Computed values

AgCuZnSnTe4 (I-4, no. 82) by r2SCAN+rVV10 → bulk/shear modulus ratio 2.66, longitudinal wave speed cL 3.54 km/s, shear wave velocity 1.77 km/s, average speed of sound 1.99 km/s, Debye temp. 191 K, κph,min 0.41 W m⁻¹ K⁻¹